Simulation summary

With LAK ΔSCF on r²SCAN geometries, we obtain for a Ga atom (neighbours O at 1.91, 1.93, 2.05, 2.07 and 2.13 Å; H at 1.62 Å; nearest metal In at 2.97 Å; 1.62 Å from the defect) at an O vacancy holding one H (charge -1; as H on metal; the missing O was bonded to 3 In and 1 Ga; nearest metals In at 1.6 Å, In at 1.8 Å, In at 2.2 Å, Zn at 3.5 Å and Ga at 3.6 Å) in amorphous-phase InGaZnO4 (remark: not checked against measurements; a learned potential made the glass; metals trap two of the electrons, and in HSE06 such forms are almost never as stable as charge +1; without the cell's charged background, about 0.2 eV higher per unit of positive charge) a core-level Ga 2p binding-energy shift (relative to its element's mean in the defect-free film) of -0.40 eV.
Calculations on a Ga atom (neighbours O at 1.85, 1.86 and 1.91 Å; H at 1.54 Å; nearest metal Zn at 3.01 Å; 1.54 Å from the defect) at an O vacancy holding one H (charge -1; as H on metal; the missing O was bonded to 1 In, 1 Ga and 1 Zn; nearest metals Ga at 2.1 Å, Zn at 2.3 Å, Zn at 3.1 Å, In at 3.4 Å and Zn at 3.5 Å) in amorphous In-Ga-Zn oxide (In:Ga:Zn = 1:3:6) with r²SCAN ΔSCF (remark: not checked against measurements; a learned potential made the glass; it may ionize in a larger cell; metals trap two of the electrons, and in HSE06 such forms are almost never as stable as charge +1; without the cell's charged background, about 0.2 eV higher per unit of positive charge) yield a core-level Ga 2p binding-energy shift (relative to its element's mean in the defect-free film) of -0.04 eV.
Calculations on a Ga atom (neighbours O at 1.82, 1.85, 1.91 and 1.92 Å; nearest metal Zn at 2.96 Å) in amorphous indium gallium zinc oxide with an atomic ratio of In:Ga:Zn = 1:1:4 (defect-free, quenched sample 3) with HSE06 ΔSCF on r²SCAN geometries (remark: not checked against measurements; a learned potential made the glass) yield a core-level Ga 2p binding-energy shift (relative to its element's mean in the defect-free film) of 0.15 eV.
With r²SCAN ΔSCF, we obtain for a Ga atom (with a share of the trapped electrons; neighbours O at 1.86, 1.93 and 1.99 Å; nearest metal Zn at 2.39 Å; 4.5 Å from the defect) at an O vacancy holding one H (charge -1; as H on metal; the missing O was bonded to 1 Ga and 2 Zn; nearest metals Zn at 1.6 Å, Zn at 1.9 Å, Ga at 2.0 Å, Zn at 2.9 Å and Ga at 3.3 Å) in amorphous indium gallium zinc oxide with an atomic ratio of In:Ga:Zn = 1:1:2 (remark: not checked against measurements; a learned potential made the glass; it may ionize in a larger cell; metals trap two of the electrons, and in HSE06 such forms are almost never as stable as charge +1; without the cell's charged background, about 0.2 eV higher per unit of positive charge) a core-level Ga 2p binding-energy shift (relative to its element's mean in the defect-free film) of -0.73 eV.
With HSE06 ΔSCF on r²SCAN geometries, we obtain for a Ga atom (neighbours O at 1.78, 1.84, 1.85 and 1.86 Å; nearest metal Ga at 2.80 Å; 2.35 Å from the defect) at an O vacancy (charge +2; the missing O was bonded to 3 Ga; nearest metals Ga at 2.2 Å, Ga at 2.4 Å, Ga at 2.7 Å, Ga at 3.4 Å and Ga at 3.5 Å) in amorphous-phase Ga2O3 (remark: not checked against measurements; a learned potential made the glass; without the cell's charged background, about 0.2 eV higher per unit of positive charge) a core-level Ga 2p binding-energy shift (relative to its element's mean in the defect-free film) of 0.19 eV.
Calculations on a Ga atom (neighbours O at 1.88, 1.92, 1.94 and 2.11 Å; H at 1.67 Å; nearest metal In at 3.00 Å; 1.67 Å from the defect) at an O vacancy holding one H (charge -1; as H on metal; the missing O was bonded to 3 In and 1 Ga; nearest metals In at 2.0 Å, Ga at 2.1 Å, In at 2.5 Å, In at 3.3 Å and In at 3.6 Å) in amorphous indium-gallium oxide (3:1 In:Ga) with LAK ΔSCF on r²SCAN geometries (remark: not checked against measurements; a learned potential made the glass; it may ionize in a larger cell; metals trap two of the electrons, and in HSE06 such forms are almost never as stable as charge +1; includes a lasting rearrangement of the glass; without the cell's charged background, about 0.2 eV higher per unit of positive charge) yield a core-level Ga 2p binding-energy shift (relative to its element's mean in the defect-free film) of 0.23 eV.
With PBEsol ΔSCF on r²SCAN geometries, we obtain for the N–Si complex (N_As–Si_Ga) in zinc blende GaAs (space group No. 216) (charge -1, atom: Ga with 1 N at 1.96 Å and 3 As at 2.44 to 2.54 Å, 2.0 Å from the defect) (remark: such values missed their lab check, which had only other elements; one k-point can split like atoms by about 0.3 eV) a core-level Ga 2p binding-energy shift (relative to the perfect crystal) of -0.11 eV.
Calculations on a Ga atom (bonded to 4 N at 1.94 to 1.95 Å; 6.1 Å into the GaN from the interface at the Ga face (0001) of GaN) in a stack of (0001) GaN capped with HfO2 with r²SCAN ΔSCF on HSE06 geometries (remark: atoms' shifts narrowly missed their lab check; one small model of the interface) yield a core-level Ga 2p binding-energy shift (relative to the mean line inside the GaN) of 0.00 eV.
With r²SCAN ΔSCF on HSE06 geometries, we obtain for a Ga atom (bonded to 1 H at 1.76 Å and 4 N at 1.99 to 2.03 Å; bonded to the added H; 1.6 Å into the GaN from the interface at the N face (000-1) of GaN) at interstitial H (charge -1; 2.2 Å into the GaN from the interface at the N face (000-1) of GaN) in a stack of (0001) GaN capped with Al2O3 (remark: atoms' shifts narrowly missed their lab check; one small model of the interface; the glass has partly ordered) a core-level Ga 2p binding-energy shift (relative to the same atom without the defect) of -0.77 eV.
Calculations on a Ga atom (with a share of the trapped electrons; neighbours O at 1.86, 1.87 and 1.89 Å; nearest metal Ga at 2.40 Å; 2.95 Å from the defect) at interstitial H (charge -1; as a hydroxyl; nearest metals Zn at 2.6 Å, In at 2.6 Å, In at 2.7 Å, Ga at 3.0 Å and Ga at 3.1 Å) in amorphous In-Ga-Zn oxide (In:Ga:Zn = 1:3:2) with HSE06 ΔSCF on r²SCAN geometries (remark: not checked against measurements; a learned potential made the glass; metals trap two of the electrons, and in HSE06 such forms are almost never as stable as charge +1; without the cell's charged background, about 0.2 eV higher per unit of positive charge) yield a core-level Ga 2p binding-energy shift (relative to its element's mean in the defect-free film) of -0.65 eV.
With r²SCAN ΔSCF, we obtain for a Ga atom (with a share of the trapped electrons; neighbours O at 1.87, 1.89 and 1.97 Å; nearest metal Ga at 2.38 Å; 3.97 Å from the defect) at interstitial H (charge -1; as a hydroxyl; nearest metals Ga at 2.4 Å, Ga at 2.4 Å, Ga at 2.5 Å, Ga at 2.5 Å and Ga at 2.6 Å) in amorphous Ga-Zn oxide (Ga:Zn = 2:1) (remark: not checked against measurements; a learned potential made the glass; metals trap two of the electrons, and in HSE06 such forms are almost never as stable as charge +1; without the cell's charged background, about 0.2 eV higher per unit of positive charge) a core-level Ga 2p binding-energy shift (relative to its element's mean in the defect-free film) of -0.42 eV.
Calculations on a Ga atom (neighbours O at 1.83, 1.84, 1.88 and 1.91 Å; nearest metal Ga at 2.83 Å; 2.77 Å from the defect) at interstitial H (charge +1; as a hydroxyl; nearest metals Ga at 2.4 Å, Ga at 2.5 Å, In at 2.5 Å, Ga at 2.8 Å and Ga at 2.9 Å) in amorphous indium-gallium oxide (1:5 In:Ga) with HSE06 ΔSCF on r²SCAN geometries (remark: not checked against measurements; a learned potential made the glass; without the cell's charged background, about 0.2 eV higher per unit of positive charge) yield a core-level Ga 2p binding-energy shift (relative to its element's mean in the defect-free film) of 0.10 eV.
Calculations on a P atom occupying a N lattice site (P_N) in alpha-GaN (charge 0, atom: Ga with 3 N at 1.94 Å and 1 P at 2.20 Å, 2.2 Å from the defect) with PBEsol ΔSCF on r²SCAN geometries (remark: such values missed their lab check, which had only other elements) yield a core-level Ga 2p binding-energy shift (relative to the perfect crystal) of -0.13 eV.